## (001)Si/Si4O5N2 structure, model's only Si atom bonded to three Si and one N in the Si in a stack
PBEsol on HSE06 geometries results
remark: atoms' shifts narrowly missed their lab check; one small model of the interface; the frozen core made Si's shifts 12% too large in test molecules
initial-state Si 2p binding-energy shift (relative to the mean line inside the Si): -0.31 eV